First-principles data

[vdW-DF2] hexagonal Pd2Ge (P-62m): calculated energy band gap = 0.00 eV
[HSEsol] KClF2 (R-3m), (11-20) face, 8.6 Å film: calculated energy band gap = 5.24 eV
[r2SCAN+rVV10+SOC] CsScS2 (R3m), (11-20) face, 5.7 Å film: calculated energy band gap = 1.86 eV
[HSE] PdCuAl2 (Fm-3m), (110) face, 10.6 Å film: calculated energy band gap = 0.00 eV